DFT-r2SCAN gives Al migration by the vacancy mechanism in TaN (P-6m2) (on Ta's site, paired with a vacancy of Ta) (remark: this method missed its lab check; a structure wasn't relaxed in its final electronic state) an extrinsic diffusion activation energy (fixed vacancy concentration) of 2.74 eV.